Q: What does r²SCAN+rVV10 give for CsAuPSeS2 [C2/m] (600 K)?
A: The median group speed of heat-carrying modes in the direction of best heat conduction is 1.3 km s⁻¹ and the median lifetime of the phonons responsible for heat conduction along the easiest heat-flow direction is 5.8 ps.

Q: What does r²SCAN+rVV10 give for Ba2NiZrS5 [Cmc2_1]?
A: The rms displacement of Zr along the a axis at 298 K is 0.096 Å, the u_rms(Zr) along b at 298 K is 0.098 Å, the √⟨u_c²⟩ of Zr at 298 K is 0.110 Å, the rms displacement of S along the a axis at 298 K is 0.094 Å, the u_rms(S) along b at 298 K is 0.104 Å and the √⟨u_c²⟩ of S at 298 K is 0.118 Å.

Task: estimate the HSE06+SOC result for p-type conduction in Mg3MoO6 [R3].
Answer: peak relaxation-time-normalized power factor at 300 K 15 ×10¹⁰ W/(m K² s), peak relaxation-time-normalized power factor at 600 K 28 ×10¹⁰ W/(m K² s) and peak relaxation-time-normalized power factor at 900 K 30 ×10¹⁰ W/(m K² s)

Q: What does r²SCAN+SOC give for p-type conduction in DyCu4In [F-43m] (remark: The undoped crystal's own electrons and holes change the coefficient by 10 μV/K or more up to 10²¹ per cm³ at 300 K, up to 10²¹ at 600 K and up to 10²¹ at 900 K, and the second set's often at heavier doping and lower temperature too. Those values hang on the overlap, and on giving electrons and holes the same relaxation time. r2SCAN can close a real gap. In the DFT code and without spin-orbit coupling, HSE06 gives these bands no gap)?
A: The peak relaxation-time-normalized power factor at 300 K is 15 ×10¹⁰ W/(m K² s), the peak relaxation-time-normalized power factor at 600 K is 62 ×10¹⁰ W/(m K² s) and the peak relaxation-time-normalized power factor at 900 K is 95 ×10¹⁰ W/(m K² s).

Task: estimate the r²SCAN result for NaBaPdH3 [P63/mmc].
Answer: max. polar LO freq. 1424 1/cm

Task: estimate the r²SCAN result for SrLa2O4 [Pnma].
Answer: highest phonon frequency ω_max 568 1/cm, highest LO phonon frequency at Γ 568 1/cm, mean phonon frequency 233 1/cm, TD derived from the average phonon frequency 448 K, largest phonon band gap 30 1/cm and phonon zero-point energy EZP 43.4 meV per atom

Task: estimate the r²SCAN result for Cd2Ge2AsP3 [C2].
Answer: stiffness coefficient c44 47.0 GPa, stiffness coefficient c55 31.3 GPa, stiffness coefficient c66 49.5 GPa, stiffness coefficient c15 -15.5 GPa, stiffness coefficient c25 1.6 GPa and stiffness coefficient c35 9.6 GPa

Task: estimate the r²SCAN+U result for Ca5VO6 [C2/m].
Answer: average linear thermal expansion coefficient at 1000 K 13.0 ×10⁻⁶ K⁻¹ and average linear thermal expansion coefficient at 1300 K 13.1 ×10⁻⁶ K⁻¹